DFT results

A Ti monovacancy (VTi) in rutile (TiO2) (charge -1, spin 1/2, about C1 symmetry, nucleus: Ti with 6 O at 1.80 to 2.24 Å, 2.24 Å from the atom with the most spin) was studied in r2SCAN on HSE06 geometries (remark: this charge is never the stable one; the state is in doubt), where its quadrupole coupling eQVzz/h of ⁴⁷Ti equals -39.3 MHz and its net spin on the atom (in its Voronoi cell) equals -0.002 electrons.

The band of the bend of CH bonded to two C and Hf (mixed with the C-C stretch of CH bonded to two C and Hf; the 3rd highest in wavenumber of 6 such; 2 modes per cell) at the reacting site after the step O-Hf(C5H5)(NMe2)2* → O-HfH(C5H5)(NMe2)* + MeN=CH2 (earlier: HfCp(NMe2)3 binds at O-H and loses NMe2 as HNMe2) on SiO2(101) (α-cristobalite, 4.9 single silanols/nm²) (simulation cell of 1.6 nm²) was studied in GGA-PBEsol (remark: such values missed their lab check in r2SCAN+rVV10; the product may have lower forms), where its harmonic wavenumber (intensity-weighted mean) equals 1039 cm-1.

Within scalar-relativistic Hartree-Fock, the isolated neutral Ne–Ta diatomic system (lowest electronic state found, relative to the separated-atom limit) (remark: not checked against measurements; lacks spin-orbit coupling, which matters here) is found to have an interaction energy (1.4 Å apart) of 14.75 eV, an interaction energy (1.5 Å apart) of 9.714 eV, an interaction energy (1.6 Å apart) of 6.492 eV, an interaction energy (1.8 Å apart) of 2.910 eV, an interaction energy (2 Å apart) of 1.428 eV and an interaction energy (2.2 Å apart) of 0.826 eV.

Within r²SCAN, nitrogen substituting for oxygen in amorphous indium gallium oxide with In:Ga = 1:1 (O site, originally CN = 3 with r(O–Ga) = 1.85, 1.88, 2.04 Å) (remark: a learned potential made the glass; not checked against measurements, and a related check on crystals missed; one site in one model) is found to have a transition level above valence band (+1/-1) of 1.41 eV.

Within rev-vdW-DF2, Al(N(CH3)2)2(Me-amd)(ads) on CoAl(110) (Al/Co termination) (Me-amd: N,N'-dimethylacetamidinate) is found to have a shortest bond from adsorbate Al to surface Co of 2.37 Å, a shortest bond from adsorbate Al to surface Al of 2.77 Å, a shortest bond from adsorbate N to surface Al of 2.07 Å, a shortest bond from adsorbate N to surface Co of 2.00 Å, a longest Al-N bond length within the adsorbate of 2.10 Å and a longest C-N bond length within the adsorbate of 1.48 Å.

the gas-phase dissociative ionization e⁻ + C2F5Br → C2F5⁺ + Br + 2 e⁻ (parent molecule: bromopentafluoroethane) was studied in ωB97M-V//ωB97X-D3(BJ), where its thermochemical threshold energy at 0 K equals 12.03 eV.

The reaction O-H* + O-Hf(C5H5)(NMe2)2* → (O)2Hf(C5H5)(NMe2)* + HNMe2 (later ligand exchange; following O-H* + HfCp(NMe2)3 → O-Hf(C5H5)(NMe2)2* + HNMe2; the grafted Hf is bonded to two O and one OH of the surface) on hydroxylated (001) surface of monoclinic ZrO2, bearing 7.5 bridging OH groups per square nanometre (surface supercell of 1.07 nm²) was studied in rev-vdW-DF2//r2SCAN+rVV10 (remark: r2SCAN+rVV10 missed its lab check on barriers), where its activation barrier equals 0.35 eV, its reverse barrier (from the adsorbed products) equals 0.43 eV and its overall barrier (largest rise from any state to a later one, desorption included) equals 0.79 eV.

Within rev-vdW-DF2, NO/Ni(111) is found to have a zero-point energy change on adsorption of 0.07 eV, a net Bader charge on the adsorbate of -0.53 e, a work function change on adsorption (one adsorbate per 0.85 nm²) of 0.22 eV and a highest harmonic wavenumber of the adsorbate of 1482 cm-1.

the gas-phase dissociation CoCp(N2) → CoCp + N2 was studied in r2SCAN-D4//ωB97X-D3(BJ) (remark: not checked against measurements), where its bond dissociation energy at 0 K equals 1.59 eV.

Si substituting for Mo at the coincidence interface of tetragonal MoSi2(110) with β-Si3N4(0001) (interface supercell with 3:1 surface cells, twist 29.9°, Si3N4 strain components 3.1% and 2.8%, 1 antisite atom per 0.53 nm²) was studied in RPBE (remark: not checked against measurements; an idealized interface, with no sites tried inside the Si3N4; the two sides sheared, so it depends on the coverage), where its segregation energy from a substitutional site in bulk MoSi2 (negative if bound) (most stable site) equals -4.22 eV.

interstitial B at the coincidence interface of C54 TiSi2(001) with Ta-terminated WC-type TaN(0001) (1 solute per 1.38 nm², 7:19 surface-cell coincidence, twist 4.2°, TaN strain -1.2% and -1.8%, axes set so that a < b < c) was studied in RPBE (remark: the same calculation in r2SCAN missed its lab check; an idealized interface, with no sites tried inside the TaN; the conductor would break within itself first), where its Rice-Wang change in the work of separation per solute atom (negative if embrittling) (solute on the TiSi2 fracture surface) equals 0.03 eV.

Within HSE06 on r2SCAN geometries, a Ga atom (neighbours O at 1.85, 1.85 and 1.85 Å; nearest metal Zn at 3.01 Å; 2.0 Å from the defect) with the most spin in its sphere at an O vacancy (charge +1; the missing O was bonded to 3 Ga; nearest metals Ga at 1.8 Å, Ga at 2.0 Å, Ga at 2.1 Å, Zn at 3.3 Å and Zn at 3.6 Å) in a-GaZnO (Ga:Zn = 1:1) (remark: not checked against measurements; a learned potential made the glass; this method's Ga and In couplings were 30 to 70% too small in two measured radicals; the isotropic part lacks core polarization; this form is never the stable one in HSE06) is found to have an isotropic ⁶⁹Ga hyperfine coupling of 2107 MHz, a principal ⁶⁹Ga hyperfine value (smallest in size) of 2032 MHz, a principal ⁶⁹Ga hyperfine value (middle in size) of 2033 MHz and a principal ⁶⁹Ga hyperfine value (largest in size) of 2256 MHz.

Within r2SCAN+rVV10, Ge_W in free-standing monolayer 2H-WS2 (remark: such values missed their lab check) is found to have a transition level above valence band (+1/0) of 0.08 eV, a transition level below conduction band (+1/0) of 1.89 eV, a transition level relative to the vacuum level (+1/0) of -5.87 eV, a transition level above valence band (0/-1) of 1.00 eV, a transition level below conduction band (0/-1) of 0.97 eV and a transition level relative to the vacuum level (0/-1) of -4.95 eV.

the reaction H2O2 + Ge(OH)2(SiH3)2 → H2O + Ge(OH)2(SiH3)(OSiH3) in aqueous solution (1 M undissociated species in pure water, implicit solvent only) was studied in LC-ωPBE-D3(BJ)/SMD//B3LYP-D4 (remark: checked against only a few measurements), where its Gibbs energy of reaction at 25 °C equals -449.6 kJ/mol.

Within HSE06 on r2SCAN+rVV10 geometries, layered hexagonal phase of AlN containing calcium at 8.33% and silicon at 8.33% of the cation sites, constrained to stay flat (in-plane lattice fixed to that of wurtzite (0001) at +1% biaxial strain, one Al40Ca4Si4N48 special quasirandom structure) (remark: not checked against measurements) is found to have an energy relative to the wurtzite film of 389.3 meV per formula unit.

Within ωB97M-V//r2SCAN+rVV10, the reaction O-H* + PCl3 → O-PCl2* + HCl on a-Si2N2O with mixed termination (1.7 NH2 + 3.4 OH + 3.4 NH per nm²) (supercell area of 1.18 nm²) (remark: not checked against measurements; its edge-sharing tetrahedra may be unusually reactive; one patch of a glass that a learned potential made; the slab has a lower form) is found to have a reaction energy (from the separated reactants to the separated products) of -0.46 eV and a reaction energy (from the separated reactants to the separated products, with the surface annealed) of -0.57 eV.

The O-Si pair (O(i)–Si(Hf)) in monoclinic HfO2 (ground-state structure at each charge state q) was studied in DD-r2SCAN (remark: the supercell may bias an open shell's anisotropy; not checked against measurements), where its slope of the formation energy with tensile biaxial strain in the (001) plane (charge +1, Fermi level at the valence band top) equals 142 meV/% and its slope of the formation energy with tensile strain under uniaxial stress along [100] (charge +1, Fermi level at the valence band top) equals 72 meV/%.

the reaction chd* → cyclo[CH2CHCHCHCHCH]* + H* on Mo(111) (chd: 1,3-cyclohexadiene) was studied in harmonic transition-state theory on rev-vdW-DF2 (remark: this method missed its lab check on barriers), where its log10 of the forward rate constant in s⁻¹ (200 °C) equals 11.4, its log10 of the forward rate constant in s⁻¹ (300 °C) equals 11.7, its log10 of the forward rate constant in s⁻¹ (400 °C) equals 11.9, its log10 of the backward rate constant in s⁻¹ (300 °C, per site at unit coverages) equals 8.6 and its log10 of the reaction probability per collision from the gas (300 °C) equals 0.0.

Trimethylaluminium adsorbed on a full inhibitor layer of (dimethylamino)trimethylsilane (bound by SiMe3(NMe2) → SiC5H14N* + ½ H2; 1.9 per nm²), less one molecule per cell, on clean ruthenium (0001) surface (1.57 nm² surface unit cell, gas-phase pressure of 10 Pa) was studied in transition-state theory on r2SCAN+rVV10 (remark: not checked against measurements; with estimated vibrations), where its log10 of the equilibrium fractional coverage by the intact molecule, ignoring reactions (250 °C) equals 0.0.

Within r²SCAN, a Ga dangling bond back-bonded to three N atoms near the Al2O3/Al0.25Ga0.75N(0001) interface (0.9 Å into the Al0.25Ga0.75N from interface 1, the Ga face, (0001), of Al0.25Ga0.75N against Al2O3, total charge 0, reaction: Ga-H + HF → Ga-F + H2) (remark: one path at one site in one model; an end point may not be fully relaxed; not checked against measurements) is found to have an energy of the initial state relative to the neutral passivated site alone and HF in the gas of 0.41 eV, an energy of the transition state relative to the neutral passivated site alone and HF in the gas of 0.66 eV and a reaction energy from separated reactants to separated products of -1.05 eV.

The etch step HF(g) → F (on 1 Mg) + H (on 1 O) (HF splitting its H-F bond, starting over Mg and O) on adsorbate-free MgO(100) (in-plane cell area of 1.41 nm²) was studied in RPBE//r2SCAN+rVV10 (remark: not checked against measurements), where its reaction energy (from the separated reactants to the product) equals -0.67 eV.

SrHg3 in P6_3/mmc (r2SCAN-optimized geometry) was studied in LAK, where its mean Fermi velocity equals 7.77 ×10⁵ m/s.

Within DD-RSH-CAM, K on Al's site in zinc-blende AlAs in F-43m is found to have a distance from the K atom to its nearest neighbour, As (charge +1) of 2.95 Å, a displacement of the K atom from the lattice site (charge +1) of 1.21 Å, a distance from the K atom to its nearest neighbour, As (charge 0) of 2.91 Å, a displacement of the K atom from the lattice site (charge 0) of 1.24 Å, a distance from the K atom to its nearest neighbour, As (charge -1) of 2.81 Å and a displacement of the K atom from the lattice site (charge -1) of 1.08 Å.

O-vacancy defect near the interface of an amorphous HfO2 film on amorphous In3GaZn2O8 (6.4 Å into the a-In3GaZn2O8 from interface 1) was studied in TASK (remark: one site in one model; a metastable level in HSE06; the same calculation in HSE06 missed its lab check), where its transition level above valence band of amorphous In3GaZn2O8 (+1/0) equals 1.00 eV.